DFT results

When a free-standing (100) film of 6 cation layers cut from polar orthorhombic (Pca21) HfO2 (polar axis c, 1×2 cell, bare, doped with 1 Ba for Hf and 1 O vacancy per 51 Å² cell, dopants in the outermost cation layer) is calculated with r2SCAN on r2SCAN+rVV10 geometries (remark: not checked against measurements; the doped film is only metastable), the incorporation energy per Ba dopant from rocksalt BaO, with monoclinic HfO2 as by-product is -1.260 eV per Ba and the doping-induced change in the vacuum level difference (dopant-side surface minus opposite surface) is -1.96 eV.